First-principles data

## Si + As system (two neutral atoms in free space), lowest-lying state found, measured from the free-atom dissociation limit
scalar-relativistic ωB97M-V results
remark: not checked against measurements
interaction energy (0.2 Å apart): 8778.8 eV
interaction energy (0.25 Å apart): 5491.0 eV
interaction energy (0.3 Å apart): 3572.7 eV
interaction energy (0.35 Å apart): 2412.9 eV
interaction energy (0.4 Å apart): 1696.5 eV
interaction energy (0.45 Å apart): 1237.4 eV

## 4H-silicon carbide, platinum substitutional on silicon (Pt$_\text{Si}$), hexagonal Si position in the 4H lattice, charge q = -1, 3 unpaired e⁻, free-carrier scattering omitted, defects at 1E20/cm3
r²SCAN + T-matrix and Boltzmann transport results
remark: this method missed its lab check on dopants that give free carriers; leaves out scattering by the defect's spin or reorientation
mean phonon-defect scattering rate from the mass change alone (2 THz): 4.2 ns⁻¹
mean phonon-defect scattering rate from the mass change alone (3 THz): 54 ns⁻¹
mean phonon-defect scattering rate from the mass change alone (4 THz): 760 ns⁻¹
mean phonon-defect scattering rate from the mass change alone (6 THz): 130 ns⁻¹
mean phonon-defect scattering rate from the mass change alone (8 THz): 62 ns⁻¹
mean phonon-defect scattering rate from the mass change alone (12 THz): 68 ns⁻¹